Simulation summary

RPBE//r2SCAN+rVV10 gives the reaction H(surface) + 1/2 Br2(g) → Br(surface) + 1/2 H2(g) on (2×1) Ge(100) with H on every dimer atom, one each, after 4.7 nm⁻² of the H is displaced by Br (1.28 nm² supercell) (remark: r2SCAN+rVV10 missed its lab check on metals) a cumulative average reaction energy up to this coverage, starting from zero of -1.09 eV.

r2SCAN on HSE06 geometries gives Pd incorporated on the Si sublattice in 4H-SiC (4H polytype, charge +1, spin 1/2, on the hexagonal site of Si, about C3v symmetry, nucleus: Si with 4 C at 1.86 to 1.88 Å, 1.86 Å from the atom with the most spin, mean of 3 alike) (remark: the isotropic part lacks core polarization) a ²⁹Si isotropic hyperfine coupling constant of 17.8 MHz and a silicon-29 dipolar hyperfine coupling constant (A∥ − A_iso)/2 of -0.08 MHz.

r2SCAN+rVV10//rev-vdW-DF2 predicts that the reaction CH3OH* + F* → CH3O* + HF* on Ru(0001) precovered with 11.8 F per nm² (1.02 nm² cell) (remark: not checked against measurements; an adsorbed state may be short-lived) has an energy of reaction with all species adsorbed separately of -0.55 eV.

r²SCAN gives an O atom (bonded to 4 In; 3.95 Å from the defect) at interstitial H (charge -1; as H on metal; nearest metals In at 1.8 Å, In at 1.9 Å, In at 3.0 Å, In at 3.1 Å and In at 3.1 Å) in amorphous In-Ga oxide (In:Ga = 3:1) (remark: not checked against measurements; a learned potential made the glass; usually not the lowest form at this charge; without the cell's charged background, about 0.2 eV higher per unit of positive charge; with the core hole its sign may differ) a ΔEB(O 1s, initial state) with respect to the pristine-film O average of -0.06 eV and an initial-state chemical shift of the O 1s XPS binding energy from the same atom's defect-free value of 0.03 eV.

DFT-LDA predicts that Al,V co-doped antipolar orthorhombic Pbca ZrO2 with 6.25% Al and 6.25% V on the cation sites (unstressed, disorder represented by a single Zr28Al2V2O64 quasirandom cell) (remark: not checked against measurements) has a total energy relative to monoclinic of 39.9 meV per formula unit.

ωB97M-V without VV10//ωB97X-D3(BJ) predicts that gaseous ScH(tBu)2 (name: bis(tert-butyl)hydridoscandium) has a μ of 1.87 D.

r2SCAN+rVV10 predicts that layered hexagonal AlN (flatness imposed) with an P content of 4.17% on the anion sublattice (supercell of Al48P2N46, σij = 0 for all components) has an ECN of Al of 4.5, an average length of bonds to Al of 1.955 Å, an ECN of N of 4.5, an average length of bonds to N of 1.949 Å, an ECN of P of 4.9 and an average length of bonds to P of 2.176 Å.

r2SCAN with semicore states predicts that an O atom (bonded to 3 In at 2.01 to 2.11 Å) in amorphous oxide with a metal composition of In:Ga:Zn = 10:1:1 (quenched sample no. 7, free of defects) (remark: such values missed their lab check; a learned potential made the glass) has an electric quadrupole coupling constant C_Q of the O-17 nucleus of -2.07 MHz.